DFT results

Calculations on the molybdenum tungsten oxide MoW2O9 in Cmmm with PET-OMat-S (machine-learned potential) yield a volume of 15.5 Å³/atom.

Calculations on Sn5C4Ge in R3m (at 2.5 GPa) with AM05 yield a volume of 18.0 Å³/atom.

With MACE-MPA-0 (machine-learned potential), we obtain for BaSnTi2O6 in Pmm2 (remark: doubtful: it relaxed to a cell whose proportions differ from the given one's by over 8%) a bulk modulus of 55 GPa.

Calculations on the iron thallium selenide Fe3TlSe3 in P6_3/m with DFT (PBE) yield a net magnetic moment of 0.87 μB/atom.

With MACE-MPA-0 (machine-learned potential), we obtain for infinite-layer CaCoO2 in P4/mmm a volume of 12.3 Å³/atom.

Calculations on the gallium aluminum phosphide Ga2AlP3 in I-4m2 (at a pressure of 2 GPa) with PET-OMat-S (machine-learned potential) yield a volume of 20.4 Å³/atom.

With rev-vdW-DF2, we obtain for ordered In0.5Al0.5P0.5Sb0.5 in P3m1 (under biaxial strain of -1% in the (11-20) plane) a density of states within about 0.2 eV of the Fermi level of 0.097 states/eV per atom, an energy relative to the unstrained cell of 1.477 meV/atom and a mean in-plane stress, positive in tension of -0.925 GPa.

Calculations on the barium aluminum lead oxide BaAl2PbO6 in R32 (at a pressure of 12 GPa) with PET-OMAD-S (machine-learned potential) yield a volume of 10.5 Å³/atom.